Simulation summary

| Crystal | Symmetry | System | Theory | Remark | Initial-state ΔBE(N 1s) vs. defect-free crystal (single atom at r = 3.9 Å from defect center) [eV] |
|---|---|---|---|---|---|
| h-BN | P63/mmc | B on N's site next to C on N's site, at the measured lattice, charge +3 | r²SCAN | such values missed their lab check | 2.12 |